Simulation summary

crystal & case & theory & remark & log10 of the zero-point-corrected reverse rate per second (at 125 °C) & log10 of the zero-point-corrected reverse rate per second (at 400 °C) \\
\hline
As_2O≡Ga• near Al2O3 on cation-terminated In0.5Ga0.5As(001) & 0.5 Å into the In0.5Ga0.5As from interface 1, the upper cation-terminated (001) face of In0.5Ga0.5As against Al2O3, total charge 0, reaction: Ga-H + H2O → Ga-OH + H2 & HSE06 + transition-state theory with a kT/h prefactor & one path at one site in one model; the products have a lower arrangement; not checked against measurements & -1.6 & 4.5 \\